Simulation summary

At the r2SCAN level, interstitial W in Si2CN4 (space group Aea2) (remark: the spin is unsure; a lower state may be missing) shows a W site-projected magnetic moment inside the PAW augmentation sphere, defect charge +3 of 0.94 Bohr magnetons, a W site-projected magnetic moment inside the PAW augmentation sphere, defect charge +1 of 0.75 Bohr magnetons, a W site-projected magnetic moment inside the PAW augmentation sphere, defect charge -1 of 0.74 Bohr magnetons and a W site-projected magnetic moment inside the PAW augmentation sphere, defect charge -3 of 0.67 Bohr magnetons.
According to r2SCAN, W on Si's site in HfSiO4 (space group I41/amd) (remark: the spin is unsure) has a W site-projected magnetic moment inside the PAW augmentation sphere, defect charge +1 of 0.74 Bohr magnetons, a W site-projected magnetic moment inside the PAW augmentation sphere, defect charge 0 of 1.51 Bohr magnetons, a W site-projected magnetic moment inside the PAW augmentation sphere, defect charge -1 of 2.23 Bohr magnetons and a W site-projected magnetic moment inside the PAW augmentation sphere, defect charge -3 of 0.66 Bohr magnetons.